DFT results

Calculations on Sb incorporated on the P sublattice (Sb_P) (site 6 of 6) in In4Ga3P6As [Imm2] (1 out of 12) with hybrid DFT (HSE06) yield a computed max. energy gap near E_F of 1.214 eV and a computed HOMO-LUMO energy gap ΔE_HL of 1.214 eV. With WC, we obtain for a (11-20) slab of In2GaPSb2 [P3m1] (8.7 Å thick layer) a VBM depth below vacuum of 4.66 eV. Calculations on tetragonal YNbO4 [I41/a] with DFT (r2SCAN) yield a median energy of optical transitions of 8.588 eV. With DFT (r2SCAN), we obtain for Co4Pt4Ni [I4/mmm] a density of electronic states g(E) within roughly 0.2 eV on either side of the Fermi level of 0.801 states/eV per atom, a spin polarization P close to the Fermi level of -52.92 % and a max. atomic spin moment m_s of 2.084 μB.